Computed values

Crystal  Case  Functional  Remark  Result
an extra Re atom in amorphous Ta50Si20N30  relaxed from the largest voids, mean over sites  DFT (r2SCAN)  this method missed its lab check; a learned potential made the glass; an estimate, as the glass settled further at some sites; single hops understate the barrier to diffusion  solution energy at the easiest hop's saddle (against bulk Re) 2.06 eV
Li atom inserted into amorphous Ru50Ti50  initial guess: largest voids, structure relaxed, mean across sites  PBEsol on r2SCAN geometries  not checked against measurements; a learned potential made the glass; some hops don't start from their lowest state  solution energy at the easiest hop's saddle (against bulk Li) 1.37 eV
Ge atom inserted into amorphous Ti37Al27C36  initial guess: largest voids, structure relaxed, mean across sites  PBEsol on r2SCAN geometries  the same calculation in r2SCAN missed its lab check; a learned potential made the glass; other atoms move most in some hops; an estimate, as the glass settled further at some sites; single hops understate the barrier to diffusion  solution energy at the easiest hop's saddle (against bulk Ge) 1.33 eV
Nb atom inserted into amorphous Pd80Si20  initial guess: largest voids, structure relaxed, mean across sites  DFT (r2SCAN)  not checked against measurements; a learned potential made the glass; other atoms move most in some hops  solution energy at the easiest hop's saddle (against bulk Nb) 1.02 eV
an extra La atom in amorphous Ta4N5  relaxed from the largest voids, mean over sites  RPBE on r2SCAN geometries  the same calculation in r2SCAN missed its lab check; a learned potential made the glass; other atoms move most in some hops; an estimate, as the glass settled further at some sites; single hops understate the barrier to diffusion  solution energy at the easiest hop's saddle (against bulk La) 1.39 eV
Pt atom inserted into amorphous Ti37Al27C36  initial guess: largest voids, structure relaxed, mean across sites  RPBE on r2SCAN geometries  the same calculation in r2SCAN missed its lab check; a learned potential made the glass; an estimate, as the glass settled further at some sites; single hops understate the barrier to diffusion  solution energy at the easiest hop's saddle (against bulk Pt) -0.66 eV
Zn atom inserted into amorphous Ir45Ta55  initial guess: largest voids, structure relaxed, mean across sites  PBEsol on r2SCAN geometries  not checked against measurements; a learned potential made the glass; other atoms move most in some hops  solution energy at the easiest hop's saddle (against bulk Zn) 1.49 eV